First-principles data

According to r²SCAN, Li2FeGaO4 (Pmn21) has a magnetic moment per atom of 0.00 Bohr magnetons per atom.
According to DD-r²SCANH with spin-orbit coupling, Sn₂SF₂ (Imm2, no. 44) has a DD-r2SCANH minimum direct gap minus fundamental gap of 0.18 eV.